Cl atom loss from gaseous CrOCl₂ to form CrOCl
functional: PBE0-D3(BJ)//ωB97X-D3(BJ)
remark: not checked against measurements
bond cleavage energy at 0 K: 3.58 eV

clean TiN(100) surface, ordered monolayer of the phosphonic acid C12H11O3P (R-PO(OH)2 → RPO3H* + ½ H2, R = biphenyl-4-yl), surface density 4.48 molecules per nm², 2 in each cell
functional: r2SCAN+rVV10 on rev-vdW-DF2 geometries
remark: this kind of calculation missed its lab check; such changes were mostly too negative
work function change upon coating: 0.12 eV

gaseous MoO(NMe2)2⁺, doublet, cation of: bis(dimethylamido)oxomolybdenum
functional: ωB97X-D3(BJ)
vibrational zero-point energy: 4.615 eV

gas-phase reaction SbH2(NEt2) → SbH3 + EtN=CHMe
functional: PBE0-D3(BJ)
remark: not checked against measurements
ΔH_298K for the reaction: 55.3 kJ/mol
reaction entropy at 298 K and 1 bar: 164 J/(mol K)

amorphous In2O3, O atom (bonded to 4 In; 3.66 Å from the defect) at an O vacancy holding one H (charge +1; as H on metal; the missing O was bonded to 3 In; nearest metals In at 2.3 Å, In at 2.7 Å, In at 2.8 Å, In at 2.8 Å and In at 3.6 Å)
functional: HSE06 on r2SCAN geometries
remark: such values missed their lab check; a learned potential made the glass
electric quadrupole coupling constant C_Q of the O-17 nucleus: 1.56 MHz

polar orthorhombic (Pca21) Hf0.5Zr0.5O2 with Ba on 6.25% of the cation sites and compensating vacancies on 3.12% of the O sites, (001) film at -2% biaxial strain, one quasi-random Hf15Zr15Ba2O62 cell, single domain, axis 1 the long one and 3 along the polarization as counted from fluorite
functional: r2SCAN+rVV10
remark: functionals disagree widely
clamped-ion term e33^(0): 0.57 C m⁻²
ionic contribution to the piezoelectric coefficient e33: -1.61 C m⁻²

non-crystalline InGaZnO₄, Zn atom (with a share of the trapped electrons; neighbours O at 1.91 and 1.93 Å; nearest metal In at 2.62 Å; 4.95 Å from the defect) at interstitial H (charge -1; as a hydroxyl; nearest metals In at 2.6 Å, Zn at 2.6 Å, Ga at 2.7 Å, Ga at 2.8 Å and In at 3.0 Å)
functional: r2SCAN ΔSCF
remark: not checked against measurements; a learned potential made the glass; metals trap two of the electrons, and in HSE06 such forms are almost never as stable as charge +1; includes a lasting rearrangement of the glass; without the cell's charged background, about 0.2 eV higher per unit of positive charge
zinc 2p core-level binding energy minus its mean value in the film without defects: 0.25 eV

monoclinic HfO₂, nearest-neighbor Y_{Hf}–Si_{Hf} pair, charge -1, C1 symmetry, local vibrational mode: the highest of 3, mainly a stretch of O-Si
functional: r2SCAN meta-GGA
remark: the structure may be metastable in r2SCAN
mode kinetic energy fraction on O at 1.63 Å from the defect's Si: 0.50
mode kinetic energy fraction on the defect Si: 0.36
mode kinetic energy fraction on O at 1.66 Å from the defect's Si: 0.04
mode kinetic energy fraction on O at 1.64 Å from the defect's Si: 0.04

Sn adatom defect on a suspended 1T-SnSe₂ monolayer
functional: r2SCAN+rVV10
remark: depends on the cell's size; a carrier spreads over the cell; not checked against measurements
formation energy in the 0 charge state from α-Sn: 0.32 eV
defect formation energy in the neutral charge state, Sn-rich limit: 0.32 eV
defect formation energy in the neutral charge state, Se-rich limit: 1.43 eV

Fe (single atom) / free-standing pristine 1L 1H-MoTe₂
functional: RPBE on r2SCAN+rVV10 geometries
remark: not checked against measurements; assumes that the spin changes freely
barrier to cross the sheet from its most stable binding site: 2.64 eV

H solute at the Ru(0001)∥BLG coincidence-lattice interface, one solute in every 0.82 nm², 13:16 surface cells coincident, 13.9° twist, graphene lattice strained by -1% and -1%
functional: RPBE+D4
remark: the same calculation in r2SCAN missed its lab check; an idealized interface, with no sites tried inside the graphene
segregation-induced change in the ideal work of separation per solute atom left on the graphene side (Rice-Wang, negative = embrittling): 1.92 eV

indium gallium oxide (amorphous, 2 In per 1 Ga), O atom (bonded to 1 In and 2 Ga; 3.04 Å from the defect) at an O vacancy (charge +2; the missing O was bonded to 3 In and 1 Ga; nearest metals Ga at 2.1 Å, In at 2.4 Å, In at 2.6 Å, Ga at 3.2 Å and In at 3.3 Å)
functional: LAK on r2SCAN geometries
remark: such values missed their lab check; a learned potential made the glass
electric quadrupole coupling constant C_Q of the O-17 nucleus: 3.56 MHz

intermediate in the aqueous cleavage of the Zn-O bond of Zn(OH)(H2O)2-OZn(OH)(H2O)2 (a cluster model of an oxide of In, Ga, Zn or Sn, such as IGZO or ITO) by H2SO4, 3 further explicit waters, etchant at 1 mol/L, its parts already together, a path on which the metal first binds the new group; at this point: with the bond whole and a new group other than water on the metal
functional: ωB97M-V/SMD//B3LYP-D4
Zn–O(leaving group) Wiberg bond index: 0.19
IAO partial charge of the central Zn: 1.56 e
IAO partial charge of the leaving oxygen atom: -1.17 e

Cl-covered Si(001)-2×1, strained by +1.5% in its plane, reaction H2(g) + Cl* → H* + HCl(g) (exchange with a surface group; the two bonds swap partners) at a surface Si atom, lateral cell area of 2.44 nm²
functional: ωB97M-V//r2SCAN+rVV10
remark: not checked against measurements
adsorption energy before reaction (negative if bound): -0.04 eV
overall reaction energy, from separated reactants to separated products: 0.73 eV
reaction energy to the adsorbed product state, referenced to the separated reactants, before desorption: 0.60 eV
desorption energy of the gaseous product: 0.13 eV

formation of [GeF₅(H₂O)]⁻ and H₂O from [GeF₄(OH)(H₂O)]⁻ and HF in aqueous media
functional: r2SCAN-D4/SMD//B3LYP-D4 with 12 explicit outer waters
remark: not checked against measurements, and ωB97M-V/SMD's mean absolute error on binding constants is 1.8 log units
log K at 25 °C: 3.3

the gas-phase dissociative electron attachment e⁻ + CuCl(CNMe) → Cu(CNMe) + Cl⁻, CNMe: methyl isocyanide
functional: ωB97M-V//ωB97X-D3(BJ)
remark: not checked against measurements
thermochemical threshold at 0 K: 1.68 eV

dissociation step Al(N(CH₃)₂)3Br(ad) → Al(N(CH₃)₂)3(ad) + Br(ad) on the Al/Sc-terminated Al₃Sc(111) slab
functional: optB88-vdW//rev-vdW-DF2
remark: this method puts whole depositions too far uphill
reaction energy at infinite separation of the adsorbed species: -0.06 eV

rutile SnO2 [P4_2/mnm, #136], erbium atom occupying a tin lattice site, defect charge -1, concentration 1e20 cm⁻³, carrier-phonon scattering not included
functional: r2SCAN + T-matrix and Boltzmann transport
remark: this method missed its lab check on dopants that give free carriers; the defect's scattering is probably a little low
κL (⊥ c, 300 K): 31.0 W/(m·K)
phonon thermal conductivity parallel to the c-axis at room temperature: 44.2 W/(m·K)

isolated S⁰–Co⁰ atom pair, lowest-lying electronic state obtained
functional: scalar-relativistic r2SCAN
energy separation of the two lowest-lying electronic configurations found at an internuclear distance of 0.35 Å: 0.69 eV
energy separation of the two lowest-lying electronic configurations found at an internuclear distance of 0.4 Å: 0.98 eV
energy separation of the two lowest-lying electronic configurations found at an internuclear distance of 0.7 Å: 0.94 eV
energy separation of the two lowest-lying electronic configurations found at an internuclear distance of 0.8 Å: 0.95 eV
energy separation of the two lowest-lying electronic configurations found at an internuclear distance of 0.9 Å: 0.27 eV
energy separation of the two lowest-lying electronic configurations found at an internuclear distance of 1 Å: 0.70 eV

wurtzite-type GaN with magnesium substituted on 25% and zirconium on 25% of the cation sites, σ = 0, monodomain, single SQS configuration, Ga₂₄Mg₁₂Zr₁₂N₄₈
functional: r2SCAN+rVV10
remark: not checked against measurements
piezoelectric coefficient e33: 2.71 C m⁻²
piezoelectric coefficient e31: -0.55 C m⁻²
piezoelectric coefficient e15: -0.27 C m⁻²
e31,f: -2.37 C m⁻²

gaseous GeMeEt, name: ethyl(methyl)germanium
functional: binary-encounter-Bethe (BEB) theory on Hartree-Fock orbitals with an ωB97M-V threshold
remark: not checked against measurements
Maxwellian electron-impact ionization rate coefficient at Te = 2 eV: 7e-16 m³/s
Maxwellian electron-impact ionization rate coefficient at Te = 3 eV: 4.2e-15 m³/s
Maxwellian electron-impact ionization rate coefficient at Te = 5 eV: 2.2e-14 m³/s
Maxwellian electron-impact ionization rate coefficient at Te = 10 eV: 9.9e-14 m³/s

a-Al₂O₃ (7.2 OH/nm²), reaction O-H* + MoO2Cl2 → O-MoO2Cl* + HCl at a full inhibitor layer of HCOOH (bound by HCOOH + OH* → CHO2* + H2O; 4.5 per nm²), slab cell with a surface area of 1.11 nm²
functional: HSE06-D3(BJ)//r2SCAN+rVV10
remark: not checked against measurements; one patch of a glass that a learned potential made; the slab has a lower form
reaction energy to the adsorbed products, relative to the separated reactants: 0.33 eV
energy of the separated products relative to the separated reactants: 0.16 eV

N diffusion toward the bulk at the Ru(0001) surface, 10.5 at./nm² of adsorbed N (6 per simulation cell), weakest-bound atom migrating from the shallower (≤ 2.15 Å) to the deeper (2.15–4.3 Å) subsurface region, most stable site in each, others as surface spectators
functional: BEEF-vdW on rescaled rev-vdW-DF2 geometries
remark: not checked against measurements
overall energy barrier without zero-point correction: 1.57 eV

HfZrO4 [Pc], vacancy of O next to interstitial H, polar orthorhombic phase, Hf and Zr in alternate (001) planes, charge -3, at a 3-fold site of O, C1 symmetry, local vibrational mode: the highest of 3
functional: HSE06 at r2SCAN's lattice
harmonic vibrational frequency (96-site supercell, single k-point): 1590 cm⁻¹

an extra Al atom in amorphous Ta36Si14N50, relaxed from the largest voids, mean over sites
functional: r2SCAN meta-GGA
remark: this method missed its lab check; a learned potential made the glass; the glass settled further at some sites; single hops understate the barrier to diffusion
single-hop diffusion barrier, easiest hop: 1.50 eV
dissolution energy at the saddle point of the lowest-barrier hop, relative to bulk Al: 0.89 eV

glassy Hf₂Si₂O₅N₂, reaction Si-O + HF → Si-F + H-O of one molecule with one Si-O bond, for one 1.68 Å bond taken as typical, between an attacked Si with 2 O and 2 N nearest neighbours and a leaving O with 1 Si and 2 Hf at 92° and 127° to the bond
functional: PBE0-D3(BJ) on r2SCAN+rVV10 geometries
remark: not checked against measurements; a learned potential made the glass; the search is unsure in glasses with a metal
reactant complex energy with respect to the isolated molecule and the empty glass: -0.32 eV

YF3(010), reaction Y* + 3 F* + 2 NH3(g) → Y vacancy + YF3(NH3)2(g) at a top Y atom (originally bonded to 8 F), 1.66 nm² cell
functional: ωB97M-V//r2SCAN+rVV10
remark: not checked against measurements
overall reaction energy per removed atom: 4.26 eV

gaseous PdCpF, name: (cyclopentadienyl)fluoropalladium
functional: PBE0-D3(BJ)//ωB97X-D3(BJ)
remark: not checked against measurements; a ground state's spin is unsure
IE_v: 8.19 eV
AIE: 7.83 eV
electron affinity at the fixed neutral geometry: 1.56 eV
electron affinity (adiabatic): 2.02 eV

isolated Cs⁰–Os⁰ atom pair, lowest state found, E(AB) − E(A) − E(B)
functional: scalar-relativistic Hartree-Fock
remark: not checked against measurements; lacks spin-orbit coupling, which matters here
interatomic potential at 2 Å: 6.491 eV
interatomic potential at 2.2 Å: 3.453 eV
interatomic potential at 2.4 Å: 2.020 eV
interatomic potential at 2.6 Å: 1.227 eV

amorphous In-Ga-Zn oxide (In:Ga:Zn = 1:2:1), O atom (bonded to 1 In, 1 Ga and 1 Zn; 2.90 Å from the defect) at an O vacancy (charge 0; the missing O was bonded to 1 In, 2 Ga and 1 Zn; nearest metals Ga at 1.6 Å, In at 1.6 Å, Zn at 1.9 Å, Ga at 3.2 Å and Ga at 3.2 Å)
functional: HSE06 on r2SCAN geometries
remark: such values missed their lab check; a learned potential made the glass; includes a lasting rearrangement of the glass
electric quadrupole coupling constant C_Q of the O-17 nucleus: 5.36 MHz

Al(CH₂CHCH₂)(CH₃)(ads) → Al(CH₂CHCH₂)(ads) + CH₃(ads) on mixed-terminated (Al/Ir) IrAl(110)
functional: harmonic transition-state theory on RPBE//rev-vdW-DF2
remark: the saddle has no imaginary mode on a rigid slab
log10(kf/s⁻¹) at 200 °C: 0.9
log10(kf/s⁻¹) at 300 °C: 2.9
log10(kf/s⁻¹) at 400 °C: 4.4
log10 of the reverse rate constant in s⁻¹ at 300 °C, per site at unit coverages: 7.9

Al(EtCp)Cl2 adsorbed on Al-terminated RuAl(100)
functional: optB88-vdW//rev-vdW-DF2
remark: the same calculation in rev-vdW-DF2 missed its lab check on binding energies
harmonic-oscillator adsorption free energy at 10 Pa, 200 °C: -1.20 eV
harmonic-oscillator adsorption free energy at 10 Pa, 300 °C: -0.89 eV
harmonic-oscillator adsorption free energy at 10 Pa, 400 °C: -0.59 eV